Simulation summary

compound, space group, method, ratio of the DOS at EF to the average DOS on the emptier side, mean DOS on the emptier side of the Fermi level [per eV per atom]
Zr2Ni3, No. 43, DFT-r2SCAN, 0.728, 0.90